## trigonal Pb2Hf5N4 (space group P-3m1, No. 164)
r2SCAN+rVV10 results
calculated energy gap: 0.00 eV